Calculated properties

Rb2BeSiTe2Se2 (space group C2/c, monoclinic)
functional: r2SCAN+rVV10
rigidity modulus: 7 GPa
Young's modulus of elasticity: 19 GPa